Pb substituting for Bi (site 2 of 3) in Bi3SbSe3Te3 [Cm] (1 in 9) was studied in rVV10, where its substitution energy equals 0.13 eV.
Within r2SCAN, a Rb dopant on a Ba site (8-fold site) in Ba4IrO6 (barium iridium oxide) [#167] (1 of 16 replaced) (remark: doubtful: the cells may differ in a second way, such as a distortion that only some of them made, so their differences needn't come from the stated change) is found to have a substitution energy of 2.60 eV.
A Ta dopant on a Sc site (next to 2 In, 2 Mg and 8 Sc) in intermetallic MgSc6In [#123] (1 of 24 replaced) was studied in PET-MAD-S 1.6 (machine-learned potential), where its substitution energy equals 0.85 eV.
A Co dopant on an Ir site in Ca3Ir4Si4 (calcium iridium silicide) [#121] (1 of 12 replaced) was studied in optB88-vdW (remark: doubtful: it includes the strain energy of another functional's geometry), where its substitution energy equals 0.80 eV.
An Au dopant on a Pt site (site 1 of 4) in CoPt4Ni3Si8 (cobalt platinum nickel silicide) [#6] (1 of 8 replaced) was studied in optB88-vdW (remark: doubtful: it includes the strain energy of another functional's geometry), where its substitution energy equals 1.72 eV.
A Sn dopant on a Sb site in Al2PSb [#122] (1 of 16 replaced) was studied in r²SCAN+rVV10, where its substitution energy equals 1.66 eV.
Within r²SCAN+SOC, As substituting for Te (next to 2 Cd and 2 Hg) in Cd4HgS3Te2 [Cm] (1 in 6) (remark: doubtful: it includes the strain energy of another functional's geometry) is found to have a substitution energy of 1.08 eV.
Within r²SCAN+rVV10, an In dopant on a Mo site (site 4 of 4) in Mo4S7Te [#156] (1 of 12 replaced) is found to have a substitution energy of 3.74 eV.
Within HSE06, Bi substituting for Cu in Cu [Fm-3m] (1 in 27) (remark: doubtful: it includes the strain energy of another functional's geometry) is found to have a substitution energy of 1.15 eV.
A Te dopant on a P site in Al2PBi [#122] (1 of 8 replaced) was studied in MACE-MPA-0 (machine-learned potential), where its substitution energy equals 0.51 eV.
A Se dopant on a Te site (site 5 of 7) in Bi2Sb4S2Te7 [#156] (1 of 21 replaced) was studied in SOGGA (remark: doubtful: it includes the strain energy of another functional's geometry), where its substitution energy equals -0.03 eV.
Within PET-OMat-S (machine-learned potential), a Fe dopant on an Al site in aluminium antimonide [#216] (1 of 27 replaced) is found to have a substitution energy of 1.94 eV.
Within PET-OMat-S (machine-learned potential), a Ce dopant on a vanadium site in L12 VRh3 (1 of 8 replaced) is found to have a substitution energy of -0.30 eV.
Within PBEsol, a P dopant on an O site in Ba2HfNbO6 (barium hafnium niobium oxide) [#139] (1 of 18 replaced) is found to have a substitution energy of 6.12 eV.
Within r²SCAN+D3(BJ), a Na dopant on a Rb site in RbKPdBr4 (rubidium potassium palladium bromide) [#47] (1 of 8 replaced) is found to have a substitution energy of 0.79 eV.
Within r2SCAN, a P dopant on a Si site (site 2 of 5) in Ge6Si5C [#6] (1 of 10 replaced) is found to have a substitution energy of 0.14 eV.
A Bi dopant on a Sn site in Ag4Sn2Se5 (silver tin selenide) [#12] (1 of 6 replaced) was studied in r²SCAN-L (remark: doubtful: it includes the strain energy of another functional's geometry), where its substitution energy equals -0.08 eV.
A Si dopant on a Ti site (12-fold site) in Ti5Se4 (titanium selenide) [#87] (1 of 15 replaced) was studied in LDA (remark: doubtful: it includes the strain energy of another functional's geometry), where its substitution energy equals 1.01 eV.
Within SG4, a Sr dopant on a Ba site (4-fold site) in intermetallic Ba4Mg3 [#139] (1 of 20 replaced) (remark: doubtful: it includes the strain energy of another functional's geometry) is found to have a substitution energy of -0.01 eV.
Within HSE06, V substituting for Zr in Zr2PtGa2 [P4/mbm] (1 in 12) is found to have a substitution energy of 1.16 eV.
A Ga dopant on a Co site in intermetallic Ru3CoAl4 [#123] (1 of 4 replaced) was studied in HSE06, where its substitution energy equals -0.29 eV.
A Pb dopant on an Al site in LiCd2AlSe4 (lithium cadmium aluminum selenide) [#82] (1 of 5 replaced) was studied in vdW-DF (remark: doubtful: it includes the strain energy of another functional's geometry), where its substitution energy equals 2.32 eV.
Within HSE06, a Ga dopant on a Zn site in intermetallic Sc3Cu2Zn3 [#189] (1 of 9 replaced) is found to have a substitution energy of -0.65 eV.
Sb substituting for Zn (next to 2 Br and 2 Cl) in Zn2Cl3Br [Pmm2] (1 in 8) was studied in PBEsol+D3(BJ) (remark: doubtful: it includes the strain energy of another functional's geometry), where its substitution energy equals 2.63 eV.
Within PBEsol, As substituting for Se (site 1 of 3) in Be2ZnSe3 [Cc] (1 in 18) is found to have a substitution energy of 2.32 eV.
Within r²SCAN+rVV10, a Ti dopant on an Al site (next to 6 Al and 6 Co) in intermetallic Co2Al5 [#194] (1 of 20 replaced) is found to have a substitution energy of 0.28 eV.
A Co dopant on a Pd site (4-fold site) in dipalladium silicide [#157] (1 of 18 replaced) was studied in PBEsol, where its substitution energy equals 0.67 eV.
A Ca dopant on a Ba site (10-fold site) in intermetallic Ba3Sn5 [#63] (1 of 12 replaced) was studied in optPBE-vdW (remark: doubtful: it includes the strain energy of another functional's geometry), where its substitution energy equals 0.67 eV.
Re substituting for Ti in rock-salt TiN [Fm-3m] (1 in 16) was studied in HSE06 (remark: doubtful: it includes the strain energy of another functional's geometry), where its substitution energy equals 5.02 eV.
An O dopant on a N site (next to 6 Nb) in HfTa2Nb3N6 (hafnium tantalum niobium nitride) [#187] (1 of 24 replaced) was studied in r2SCAN, where its substitution energy equals -0.88 eV.
An As dopant on a Si site in Ge3Si [#148] (1 of 16 replaced) was studied in PBEsol, where its substitution energy equals 0.04 eV.
A Ge dopant on a N site in Zr2N2Se [#194] (1 of 16 replaced) was studied in HSE06 (remark: doubtful: it includes the strain energy of another functional's geometry), where its substitution energy equals 6.82 eV.